DFT results

At the r²SCAN+rVV10 level, a Cl atom (bonded to 3 Mo of the surface) of the adsorbed product of the step SiH2Cl2 → SiH2Cl* + Cl* on clean Mo(110) (coverage 0.89 × 10¹⁴ cm⁻²) (remark: the product may have lower forms) shows a min. Cl-Mo bond length (to surface) of 2.51 Å, a distance from Cl to the farthest surface Mo atom bonded to it of 2.57 Å and a height above the topmost non-hydrogen atom of the adsorbate-free surface of 2.0 Å.